Task: estimate the MACE-MPA-0 (machine-learned potential) result for Cd2SSe [P4/mmm] (+1.6% uniaxial strain along [001]).
Answer: energy relative to the unstrained structure 1.426 meV atom⁻¹ and uniaxial stress σ (positive in tension) 1.240 GPa

Task: estimate the r²SCAN result for Al3InAs4 [P-43m] (+1% uniaxial strain along [110], other dimensions held).
Answer: energy relative to the unstrained structure 0.995 meV atom⁻¹ and uniaxial stress σ (positive in tension) 1.312 GPa

Q: What does PET-OMat-S (machine-learned potential) give for rutile O₂V [P4₂/mnm] (+1% uniaxial strain parallel to [100])?
A: The energy relative to the unstrained structure is 0.614 meV atom⁻¹ and the uniaxial stress σ (positive in tension) is 1.847 GPa.

Q: What does PET-OMat-S (machine-learned potential) give for rhombohedral ordered Ge₁.₅Si₁.₅N₄ [R3] ((10-10) plane strained biaxially by +2%, remaining dimensions unchanged)?
A: The energy relative to the unstrained structure is 13.61 meV atom⁻¹ and the average in-plane stress (σ_xx + σ_yy)/2 (tensile > 0) is 9.773 GPa.

Task: estimate the MACE-MPA-0 (machine-learned potential) result for orthorhombic GeIrNb [Pnma] ((001) biaxial strain, ε = +0.75%).
Answer: energy relative to the unstrained structure 1.674 meV atom⁻¹ and average in-plane stress (σ_xx + σ_yy)/2 (tensile > 0) 2.219 GPa

Task: estimate the PET-OMAD-S (machine-learned potential) result for monoclinic GeSiW [C2/m] ((010) biaxial strain, ε = -1.2%).
Answer: energy relative to the unstrained structure 5.730 meV atom⁻¹ and average in-plane stress (σ_xx + σ_yy)/2 (tensile > 0) -5.536 GPa

Q: What does PBE+D3 give for Zn3In2S6 [P3m1] (+3.6% biaxial strain in the (0001) plane)?
A: The energy relative to the unstrained structure is 17.64 meV atom⁻¹ and the average in-plane stress (σ_xx + σ_yy)/2 (tensile > 0) is 3.293 GPa.

Q: What does PET-MAD-S 1.6 (machine-learned potential) give for rhombohedral ordered Zr₀.₄Ti₀.₆N [R-3m] (sheared by +1.5% between the [0001] and [1-100] axes)?
A: The energy relative to the unstrained structure is 1.339 meV atom⁻¹ and the shearing stress is 2.716 GPa.

Task: estimate the CHGNet 0.3.0 (machine-learned potential) result for orthorhombic CrN₂Nb [Pmm2] (uniaxial strain ∥ [001]: +2.4%, transverse dimensions constant).
Answer: energy relative to the unstrained structure 4.585 meV atom⁻¹ and uniaxial stress σ (positive in tension) 5.991 GPa

Q: What does MACE-MPA-0 (machine-learned potential) give for rhombohedral GeO₆SnZn₂ [R3] ((0001) biaxial strain, ε = -1.6%)?
A: The energy relative to the unstrained structure is 6.523 meV atom⁻¹ and the average in-plane stress (σ_xx + σ_yy)/2 (tensile > 0) is -6.125 GPa.

Task: estimate the PET-OMat-S (machine-learned potential) result for orthorhombic Ca₂Cr₂O₅ [Pbam] ((001) biaxial strain, ε = +1%) (remark: not the ground state).
Answer: energy relative to the unstrained structure 1.113 meV atom⁻¹ and average in-plane stress (σ_xx + σ_yy)/2 (tensile > 0) 1.431 GPa

Task: estimate the PBEsol result for orthorhombic PdPt₃Si₄ [Amm2] (+1% uniaxial strain parallel to [010]).
Answer: energy relative to the unstrained structure 0.548 meV atom⁻¹ and uniaxial stress σ (positive in tension) 1.132 GPa